Simulation summary

## AsPO4(100) slab (#62), terminated by O (out of PO) over P (out of PO) and 2 O
r2SCAN+rVV10 results
perpendicular relaxation of the outermost oxygen atoms away from the slab's central plane: -0.17 angstrom

## NiAsSe (P213), (210) surface, ending in half a plane of Ni over AsSe
r2SCAN results
mean in-plane tensile surface stress: 0.1 N/m

## Ru2YBa3O9(10-10) slab (#194), terminated by a half-occupied layer of Ba2Y2 over O, from the bulk band edges
r2SCAN results
E_vac − E_VBM: 2.30 eV

## wurtzite-stannite MgCu2SiSe4, Mg_Cu center, in the growth that favours it most
r2SCAN with HSE06 band edges results
remark: further charges may be stable
formation energy with the Fermi level at midgap: 0.96 eV

## AlMg2AgTe4 (#121), F_Te center
r2SCAN+rVV10 with HSE06 band edges results
PL FWHM (300 K, electron capture, initial charge 0): 0.40 eV

## GeIrSe (#4), Sb_Se center, site 2a at 0.15 0.75 0.62, in the growth that favours it most
r2SCAN with HSE06 band edges results
formation energy with the Fermi level at midgap: 0.76 eV

## zinc-blende GaN (F-43m), Mg on Ga's site
DD-RSH-CAM results
remark: further charges may be stable
(1-/0) charge transition level above the VBM: 0.64 eV
(1-/0) charge transition level below the CBM: 2.78 eV
experimental value: GaN (2H, P63mc): defect level above the valence band 140 meV (for Mg, 300 K, acceptor, shallowest reported); GaN (P63mc): defect level below the conduction band 0.355 eV (for Mg, trap from generic Mg-related defect, not the shallow acceptor)

## PtBa(10-10) slab (#194), terminated by Ba over 2 Pt
r2SCAN results
workfunction: 1.79 eV